trigonal Co<sub>18</sub>Ag<sub>20</sub>Ge<sub>3</sub> (P-3, No. 147) by r2SCAN meta-GGA -> V/N 14.4 A^3/atom